We ran r2SCAN with HSE06 band edges on an O atom occupying a N lattice site in LiSi₂N₃ (space group Cmc2₁, no. 36) (site 4a at 0 0.23 0.57, in the growth that favours it most) and found that its energy of defect formation with the Fermi level at the gap centre is 0.68 eV. When a Li atom occupying a Sr lattice site in TaMgLaSrO₆ (space group Pc, no. 7) (in the growth that favours it most) is calculated with r2SCAN with HSE06 band edges, the defect formation energy of the +2 charge state for EF at the valence band edge is 0.83 eV, the defect formation energy of the 0 charge state for EF at the valence band edge is 2.07 eV and the defect formation energy of the -1 charge state for EF at the valence band edge is 3.18 eV.